α-cristobalite SiO2(101) surface with 4.9 single silanol groups/nm², reaction O-SiH2(NHtBu)* + MeOH → O-SiH2(OMe)* + tBuNH2 (co-reactant's ligand exchange; following O-H* + SiH2(NHtBu)2 → O-SiH2(NHtBu)* + tBuNH2; the grafted Si is bonded to one O of the surface), computational cell spanning 1.63 nm^2 / rev-vdW-DF2//r2SCAN+rVV10 (remark: r2SCAN+rVV10 missed its lab check on barriers; a higher saddle may lie on the way; the by-product is still bonded; the saddle covers only part of the step) / ΔE‡_rev (adsorbed products → TS) 0.11 eV
zb-ZnS(110), bare, etch step *Zn + *SH + HCl(g) → *Zn-Cl + H2S(g) (HCl turning SH into H2S; once the site has reacted with 1 HCl), in-plane supercell area: 1.22 nm2 / r2SCAN+rVV10 (remark: not checked against measurements; a barrierless path may exist; the product is barely a minimum) / barrier for the reverse step, starting from the adsorbed products 0.01 eV
bare GaAs(110), reaction Ti(NMe2)4 → Ti(NMe2)3* + NMe2* (dissociative adsorption), 1.35 nm² cell / HSE06-D3(BJ)//r2SCAN+rVV10 (remark: r2SCAN+rVV10 missed its lab check on barriers; a higher saddle may lie on the way; the saddle covers only a later part of the step; the saddle covers only part of the step; the saddle may be that of another motion) / activation energy of the reverse reaction 0.49 eV
hydroxylated anatase TiO2(001), with 4.7 terminal OH per nm², reaction O-H* + (O)2Ti(NMe2)2* → (O)3Ti(NMe2)* + HNMe2 (later ligand exchange; following O-H* + Ti(NMe2)4 → O-Ti(NMe2)3* + HNMe2 and then O-H* + O-Ti(NMe2)3* → (O)2Ti(NMe2)2* + HNMe2; the grafted Ti is bonded to two O of the surface), 1.28 nm² cell / ωB97M-V//r2SCAN+rVV10 (remark: r2SCAN+rVV10 missed its lab check on barriers; a lower path may exist; other bonds change too; the proton has already passed before the step; the starting fragment isn't quite the equation's) / ΔE‡_rev (adsorbed products) 1.36 eV / overall energy barrier including desorption (largest rise from any state to a later one) 1.41 eV
Br/Si(111) at a coverage of one Br on every top-layer Si atom, etch step (*Si)3SiBr + HF(g) → (*Si)2SiBrF + *SiH (HF breaking the Si-Si back bond), lateral cell size: 1.15 nm² / RPBE//r2SCAN+rVV10 (remark: r2SCAN+rVV10 missed its lab check on barriers; a higher saddle may lie on the way; other bonds change too; the product probably lies well above its usual form) / reverse barrier height 1.55 eV
clean AlN(10-10), etch step *AlCl + HCl(g) → *AlCl-Cl + H (on 1 N), where Cl is shared with Al (HCl splitting its H-Cl bond; once the site has reacted with 1 HCl), lateral cell size: 0.93 nm² / rev-vdW-DF2//r2SCAN+rVV10 (remark: not checked against measurements; a barrierless path may exist; a higher saddle may lie on the way; other bonds change too; the molecule first splits at other atoms; the product isn't quite the equation's; the saddle covers only a later part of the step; the saddle covers only part of the step) / reverse barrier height 0.03 eV
near-interface C dangling bond backed by three Si, Al2O3 on 4H-SiC(0001), 0.9 Å into the 4H-SiC from interface 2, the C face, (000-1), of 4H-SiC against Al2O3, total charge +1, reaction: C-H → bare C + H in a nearby bond / HISS (remark: one path at one site in one model; the bonds that change differ from those named; the same calculation in HSE06 missed its lab check) / reverse reaction barrier 3.01 eV
clean AlAs(001)-c(4×4)β, reaction AsH3(g) → AsH2* + H* (dissociative adsorption) at the two atoms of one dimer (bare As and bare As), the dimer is the middle one of its block, 1.28 nm² cell / r2SCAN+rVV10 (remark: this method missed its lab check on barriers; other bonds change too) / activation barrier for the reverse reaction 0.46 eV
(01-12) GaF3 at the fivefold site, ligand transfer F* + HBr → Br* + HF, which hands Br to a top Ga atom (originally bonded to 5 F), in-plane supercell area: 2.01 nm2 / r2SCAN+rVV10 (remark: this method missed its lab check on barriers; a higher saddle may lie on the way; a lower path may exist; the saddle covers only a later part of the step; the saddle covers only part of the step) / barrier for the reverse step, starting from the adsorbed products 1.29 eV
regular arsenic-arsenic bond near the interface of Al2O3 with the arsenic-terminated (001) face of GaAs, 1.0 Å into the GaAs from interface 1, the upper As-terminated (001) face of GaAs against Al2O3, total charge 0, reaction: As-As + NH3 → As-NH2 + H-As / r2SCAN (remark: one path at one site in one model; the products have a lower arrangement; not checked against measurements) / reverse reaction barrier 0.05 eV / energy of reaction (final minus initial state) 1.91 eV
silicon dangling bond back-bonded to three oxygen atoms near the interface of SiO2 with Si0.75Ge0.25(110) coherently strained to Si, 4.3 Å into the amorphous SiO2 from interface 2, total charge 0, reaction: Si-H + NH3 → Si-NH2 + H2 / HISS (remark: one path at one site in one model; an end point may not be fully relaxed; may include a change elsewhere in the stack; more than one step, with one saddle converged; the path dips below its end; not checked against measurements) / reverse reaction barrier 1.76 eV
•Ga≡N3 defect near the interface of SiO2 on polar-face GaN, 0.7 Å into the GaN from interface 1, the Ga face, (0001), of GaN against SiO2, total charge 0, reaction: Ga• + HCl → Ga-Cl + H / LC-ωPBE (remark: one path at one site in one model; the released atom ends up bonded, not free; an end point may not be fully relaxed; the climb out of an intermediate well exceeds this barrier; more than one step, with one saddle converged; not checked against measurements) / reverse reaction barrier 0.53 eV
bare monoclinic HfO2(001), etch step Cl2(g) → Cl (on 1 Hf and 1 O) + Cl (on 2 Hf), with the surface's Hf-O formed, and Hf-O parted (Cl2 breaking its Cl-Cl bond), 1.06 nm² cell / HSE06-D3(BJ)//r2SCAN+rVV10 (remark: not checked against measurements; a barrierless path may exist; a higher saddle may lie on the way; the saddle covers only a later part of the step; the saddle covers only part of the step; the saddle may be that of another motion; the surface is metastable, as it has a lower form) / activation energy of the reverse reaction 0.44 eV
trivalent Si center back-bonded to two Si atoms and one O atom near the Si(001)/HfSiO4 interface, 0.7 Å into the Si from interface 1, the upper (001) face of Si against HfSiO4, total charge 0, reaction: among the atoms of Si• + HCl, a step that breaks O-Hf and O-H and forms Si-H and Si-Cl / r2SCAN (remark: one path at one site in one model; a more direct path may be much lower; not checked against measurements) / reverse reaction barrier 1.27 eV
Ta(110) with 3.3 F/nm² on the terrace, etch step *TaOF + *F → TaOF2(g) (the Ta is an adatom, and takes F from the terrace), in-plane supercell area: 1.23 nm2 / r2SCAN+rVV10 (remark: not checked against measurements; its electronic state is in doubt) / barrier for the reverse step, starting from the adsorbed products 0.03 eV
H-terminated InN(0001) apart from the reaction site, reaction C2H5* + H* → C2H6(g) (recombinative desorption) at two neighbouring top atoms (In-C2H5 and In-H), 3/4 ML H, 1.30 nm² supercell / r2SCAN+rVV10 (remark: this method missed its lab check on barriers; its electronic state is in doubt) / ΔE‡_rev (adsorbed products) 1.63 eV
near-interfacial V_O center in the SiO2 (amorphous)/β-Ga2O3(-201) stack, 1.7 Å into the β-Ga2O3 from interface 1, total charge 0, reaction: the O vacancy + H2 → 2 H on its cations / RPBE (remark: one path at one site in one model; not checked against measurements) / reverse reaction barrier 1.64 eV
model 2 of the SiO2/Si(001) interface, Si dangling bond (backed by three Si, a model of the Pb1 centre) near the interface, 1.1 Å into the Si from interface 2, total charge +1, reaction: Si-H → H in one of that atom's back bonds / HISS (remark: one path at one site in one model; the same calculation in HSE06 missed its lab check) / reverse reaction barrier 0.48 eV
bare Ti(0001) surface, reaction AlMe3 → AlMe2* + Me* (dissociative adsorption), 1.19 nm² simulation cell / r2SCAN+rVV10 (remark: this method missed its lab check on barriers; other bonds change too; r2SCAN+rVV10's magnetism here may be an artefact) / activation energy of the reverse reaction 1.38 eV
near-interface Si dangling bond backed by three C, SiO2 on 4H-SiC(1-100), 0.2 Å into the 4H-SiC from interface 1, total charge 0, reaction: Si• + H2O → Si-OH + H / r2SCAN+rVV10 (remark: one path at one site in one model; the products have a lower arrangement; not checked against measurements) / reverse reaction barrier 0.63 eV / energy of reaction (final minus initial state) 0.40 eV
O vacancy near the SiO2/Si0.5Ge0.5(001) interface, with Si0.5Ge0.5 strained to Si, 2.0 Å into the amorphous SiO2 from interface 1, total charge 0, reaction: Si-Si + HF → Si-F + H-Si / HISS (remark: one path at one site in one model; an end point may not be fully relaxed; more than one step, with one saddle converged; the path dips below its end; the products have a lower arrangement; not checked against measurements) / reverse reaction barrier 1.95 eV
clean Cu2O(111), etch step *Cu + *OH + HBr(g) → *Cu-Br + H2O(g) (HBr turning OH into H2O; once the site has reacted with 1 HBr), lateral cell size: 1.24 nm² / r2SCAN+rVV10 (remark: not checked against measurements; a barrierless path may exist; a higher saddle may lie on the way; the saddle covers only a later part of the step; the saddle covers only part of the step; the surface is metastable, as it has a lower form) / ΔE‡_rev (adsorbed products → TS) 1.57 eV
hydroxylated (111) surface of bixbyite-type In2O3, bearing 3.4 bridging OH groups per square nanometre, reaction OH* + MeSO3H → O3SMe* + H2O (surface group's replacement), 1.78 nm² simulation cell / r2SCAN+rVV10 (remark: not checked against measurements; a barrierless path may exist; a higher saddle may lie on the way; a lower path may exist; the product isn't quite the equation's; the saddle covers only a later part of the step; the saddle covers only part of the step) / ΔE‡_rev (adsorbed products) 0.35 eV
near-interface N-Si2 dangling bond in the Si3N4/Si(001) system, 1.6 Å into the amorphous Si3N4 from interface 2, total charge -1, reaction: N-H → bare N + H in a nearby bond / r2SCAN (remark: one path at one site in one model; the bonds that change differ from those named; the products have a lower arrangement; not checked against measurements) / reverse reaction barrier 0.29 eV